Computed values

## Na2TaNbO6 (R3), at 4 GPa
DFT-r2SCAN results
remark: doubtful
hole eff. mass (directional harmonic avg.): 5.167 m_e

## CdZrN2 (R-3m)
revTPSS results
hole eff. mass (directional harmonic avg.): 0.610 m_e

## Zn2Sn2GeO8 (C2/m)
DFT-r2SCAN results
remark: doubtful
hole eff. mass (directional harmonic avg.): 2.166 m_e

## cubic BaTiO3 (Pm-3m)
rev-vdW-DF2 results
hole eff. mass (directional harmonic avg.): 1.091 m_e

## Ta2O5 (Cmmm), -0.8% uniaxial strain along [100]
DFT-PBEsol results
hole eff. mass (directional harmonic avg.): 2.167 m_e

## trigonal ordered In0.25Ga0.75P (P3m1), at the lattice parameters of InGa3As4
DFT-r2SCAN results
hole eff. mass (directional harmonic avg.): 0.256 m_e

## CuC5N3H4S (P21), +1% biaxial strain in the (001) plane, other dimensions held
PBE+D3(BJ) results
remark: doubtful
hole eff. mass (directional harmonic avg.): 1.868 m_e

## trigonal ScYAl2O6 (P-3m1)
GLLB-SC results
hole eff. mass (directional harmonic avg.): 1.530 m_e

## orthorhombic Sc6InN7 (Immm)
AM05 results
hole eff. mass (directional harmonic avg.): 0.384 m_e

## monoclinic ScCu2InO4 (C2/m), +1% (010) biaxial strain
PBEsol+U results
remark: doubtful
hole eff. mass (directional harmonic avg.): 3.304 m_e

## tetragonal LuNbO4 (lutetium niobate) (P-4m2)
DFT-PBEsol results
hole eff. mass (directional harmonic avg.): 1.446 m_e

## tetragonal Cs3TiF7 (P4/mbm), -2.4% (001) biaxial strain
DFT-PBE results
remark: doubtful
hole eff. mass (directional harmonic avg.): 3.026 m_e

## tetragonal InAlPSb (P-4m2)
TPSS results
remark: doubtful: the gap is so narrow that the bands may be inverted
hole eff. mass (directional harmonic avg.): 0.111 m_e

## Ba3Ti2SnO9 (Cmmm), at 5 GPa
PBEsol+U results
hole eff. mass (directional harmonic avg.): 1.121 m_e

## trigonal ordered In0.25Ga0.75Se (P3m1)
PBE+D3(BJ) results
hole eff. mass (directional harmonic avg.): 0.169 m_e
Hill shear modulus: 18.04 GPa
isotropic Young's modulus in the Voigt–Reuss–Hill (VRH) scheme: 45.13 GPa
elastic constant C11: 83.26 GPa
elastic constant C12: 23.78 GPa

## Ag2TiWS6 (R3), on the lattice of Ag2HfWS6
DFT-PBE results
hole eff. mass (directional harmonic avg.): 0.983 m_e

## tetragonal Cd6STe5 (P-4m2)
DFT (LDA) results
hole eff. mass (directional harmonic avg.): 0.113 m_e

## monoclinic In2GaAlN4 (Pm)
TPSS results
hole eff. mass (directional harmonic avg.): 0.232 m_e

## ilmenite-type lithium tantalate
RPBE results
hole eff. mass (directional harmonic avg.): 1.937 m_e

## hexagonal diamond silicon (P6_3/mmc), uniaxial [0001] strain of +2.4%
DFT (LDA) results
hole eff. mass (directional harmonic avg.): 0.263 m_e
energy relative to the unstrained structure: 7.009 meV atom⁻¹
uniaxial normal stress (compression negative): 4.710 GPa
lab value: unstrained Si (phase not stated): hole mass = 0.16 m_e (smallest effective mass)

## Cu8O2SeS (F-43m)
DFT-PBEsol results
hole eff. mass (directional harmonic avg.): 0.395 m_e

## K2TaNbO6 (R3m), -2.25% biaxial strain in the (0001) plane, other dimensions held
DFT (LDA) results
remark: doubtful
hole eff. mass (directional harmonic avg.): 1.352 m_e

## trigonal MgSn2O3 (P3m1)
revTPSS results
remark: doubtful: the gap is so narrow that the bands may be inverted
hole eff. mass (directional harmonic avg.): 1.534 m_e

## Mg2Br3F, nanosheet
DFT-PBEsol results
hole eff. mass (directional harmonic avg.): 0.594 m_e

## trigonal Y3AlN4 (P3m1), at the lattice parameters of In3AlN4
DFT (LDA) results
remark: doubtful
hole eff. mass (directional harmonic avg.): 3.552 m_e

## orthorhombic CaZn3O4 (Amm2)
WC results
remark: doubtful
hole eff. mass (directional harmonic avg.): 0.754 m_e

## α-beryllium chloride (Ibam), +1.2% (001) biaxial strain
DFT (LDA) results
hole eff. mass (directional harmonic avg.): 2.693 m_e
energy relative to the unstrained structure: 0.448 meV atom⁻¹
⟨σ∥⟩ (tension positive): 0.276 GPa

## monoclinic AgAu3S2 (C2/m)
DFT-PBE results
remark: doubtful: the gap is so narrow that the bands may be inverted
hole eff. mass (directional harmonic avg.): 1.325 m_e

## HfZrTi2O8 (Pmmm), -2% biaxial strain in the (001) plane
DFT-PBE results
remark: doubtful
hole eff. mass (directional harmonic avg.): 2.630 m_e

## rhombohedral InGaScAlO6 (R3), uniaxial [0001] strain of +1%
DFT-PBEsol results
remark: doubtful
hole eff. mass (directional harmonic avg.): 2.422 m_e

## orthorhombic InAl2N3 (Cmc2_1)
DFT-PBE results
hole eff. mass (directional harmonic avg.): 0.613 m_e

## monoclinic InGa7P5As3 (Cm), uniaxial [010] strain of -1%
DFT-PBE results
hole eff. mass (directional harmonic avg.): 0.129 m_e
energy relative to the unstrained structure: 0.877 meV atom⁻¹
uniaxial normal stress (compression negative): -1.160 GPa